DFT results

* NaInSb [P1], As_Sb defect (8-fold site), substitution level 1/12: DFT-PBEsol energy of substitution -0.17 eV
* CaSnO3 [R-3], Ru substituting for Sn, 1 in 8: mBEEF (remark: doubtful: it includes the strain energy of another functional's geometry) energy of substitution 2.54 eV
* Cd₅Zn₃Se₆Te₂ [R3m], Mg_Zn defect (site 1 of 3), substitution level 1/9: r2SCAN+D3(BJ)-ATM (remark: doubtful: it includes the strain energy of another functional's geometry) energy of substitution -1.38 eV
* Ta₂RuCo₅ [Cmmm], Ni_Ru defect, substitution level 1/4: PET-OMat-S (machine-learned potential) energy of substitution -0.35 eV
* Y₈Te [P6̄2m], Lu_Y defect (12-fold site), substitution level 1/24: DFT-HSE06 energy of substitution 0.10 eV
* HgZn₅S₄Se₂ [P1], Mg_Zn defect (site 1 of 5), substitution level 1/10: DFT-PBEsol energy of substitution -1.14 eV
* β-CoAl, Pt_Co defect, substitution level 1/16: PET-OMat-S (machine-learned potential) energy of substitution -0.45 eV
* RbHgSbSe₃ [P2₁/c], Al_Hg defect, substitution level 1/4: DFT-PBEsol (remark: doubtful: the k-mesh, or the interpolation on it, may be too coarse) energy of substitution -1.17 eV
* L12 TaCo₃, Al_Ta defect, substitution level 1/8: DFT-r2SCAN energy of substitution 0.42 eV
* PtAuAl₄ [P4/mmm], Pb_Al defect, substitution level 1/16: SCAN (remark: doubtful: it includes the strain energy of another functional's geometry) energy of substitution 2.11 eV
* Hf3Se [Cmcm], Nb substituting for Hf (15-fold site), 1 in 18: MACE-MPA-0 (machine-learned potential) energy of substitution 0.57 eV
* Ba2LaCu5S6 [C2/m], Cl substituting for S (3-fold site), 1 in 12: r2SCAN+D3(BJ) energy of substitution 0.68 eV
* ZrNbW₄ [F4̄3m], Fe_W defect, substitution level 1/16: DFT-r2SCAN energy of substitution 0.94 eV
* Ca3Ag2Zn [P4/mmm], Sc substituting for Ca (next to 4 Ag and 4 Zn), 1 in 12: DFT (LDA) (remark: doubtful: it includes the strain energy of another functional's geometry) energy of substitution -0.20 eV
* TaCo2 [Fd-3m], sodium on the cobalt site, 1 of 16 replaced: DFT-HSE06 (remark: doubtful: it includes the strain energy of another functional's geometry) energy of substitution 0.55 eV
* AgSbS [Pnma], O_S defect, substitution level 1/8: MACE-MPA-0 (machine-learned potential) energy of substitution -0.77 eV
* GaS [R3̄m], Bi_S defect, substitution level 1/26: DFT (LDA) (remark: doubtful: it includes the strain energy of another functional's geometry) energy of substitution 2.84 eV
* CaFeNiSi2 [I-4m2], Cr substituting for Fe, 1 in 5: PET-OMat-S (machine-learned potential) energy of substitution 0.70 eV
* Ge8S3Te5 [Pm], Se substituting for Te (site 1 of 5), 1 in 10: DFT-HSE06 (remark: doubtful: it includes the strain energy of another functional's geometry) energy of substitution -0.20 eV
* wolframite-type InVO4 [P2/c], W substituting for V, 1 in 4: DFT-r2SCAN (remark: doubtful) energy of substitution 0.29 eV
* PdNb₂S₆ [C2/m], Bi_S defect (site 2 of 3), substitution level 1/18: rev-vdW-DF2 (remark: doubtful: it includes the strain energy of another functional's geometry) energy of substitution 1.96 eV
* MoTe2, Nb substituting for Mo in a sheet, 1 in 12: DFT (LDA) (remark: doubtful: it includes the strain energy of another functional's geometry) energy of substitution -0.35 eV
* Ga₆AlAsSb₆ [Imm2], Sn_Sb defect (site 3 of 3), substitution level 1/12: PET-MAD-S 1.6 (machine-learned potential) energy of substitution 0.91 eV
* Rb₂NbCl₆ [Fm3̄m], Br_Cl defect, substitution level 1/24: r2SCAN+SOC energy of substitution 0.45 eV
* Ti₃NTe [Cmcm], W_Ti defect (site 2 of 2), substitution level 1/18: DFT-r2SCAN energy of substitution 2.27 eV
* W₄STe₇ [P3m1], Sb_Te defect (site 1 of 7), substitution level 1/28: SevenNet-l3i5 (machine-learned potential) (remark: doubtful: it includes the strain energy of another functional's geometry) energy of substitution 0.58 eV
* La₆Rh₂CoPt [R3], Ag_Rh defect (next to 1 Co and 6 La), substitution level 1/8: optB88-vdW (remark: doubtful: it includes the strain energy of another functional's geometry) energy of substitution 1.43 eV
* chalcopyrite CdSnP₂ [I4̄2d], Ag_Cd defect, substitution level 1/8: vdW-DF-cx (remark: doubtful: it includes the strain energy of another functional's geometry) energy of substitution 1.05 eV
* Cd₃HgSe₂Te₂ [Pm], P_Se defect (next to 3 Cd and 1 Hg), substitution level 1/8: MACE-MPA-0 (machine-learned potential) energy of substitution 1.22 eV
* Ca₂RhAl₃ [R3̄m], La_Ca defect, substitution level 1/8: optB86b-vdW (remark: doubtful: it includes the strain energy of another functional's geometry) energy of substitution -0.16 eV
* TaSn₄Se₁₀ [P3̄m1], Cl_Se defect (site 2 of 5), substitution level 1/30: r2SCAN+D3(BJ) energy of substitution -0.63 eV
* W₃MoS₇Te [P3m1], Se_Te defect, substitution level 1/4: DFT (LDA) (remark: doubtful: it includes the strain energy of another functional's geometry) energy of substitution -1.17 eV